First-principles data

formula & case & functional & remark & ¹⁷O C_Q [MHz] & η (EFG) \\
\hline
amorphous In-Ga oxide (In:Ga = 3:1) & O atom (bonded to 3 In and 1 Ga at 1.90 to 2.48 Å), defect-free, quenched sample 2 & r²SCAN & such values missed their lab check; a learned potential made the glass & -2.34 & 0.77 \\